First-principles data

1. Si(001)-2×1 with all other surface sites capped by H, band of the symmetric Si-H stretch of SiH3 bonded to Si (2 modes per cell) at the reacting site after the step Si2H6(g) → SiH3* + SiH3* (at the two atoms of one dimer (bare Si and bare Si)), 2.4 nm² cell: DFT (PBEsol) (remark: not checked against measurements; the product may have lower forms; rough, from few k-points) integrated IR absorption intensity per cell, summed over both in-plane polarisations 67 km/mol